1. trigonal SrMg₂Au₂In in P-3m1: r2SCAN (remark: metallic, and in good metals electrons carry most of the heat) bulk over shear modulus 2.09, longitudinal sound speed 3.32 km/s, transverse sound speed 1.80 km/s, mean sound speed 2.00 km/s, Debye temperature 209 K, minimum lattice thermal conductivity 0.47 W/(m K)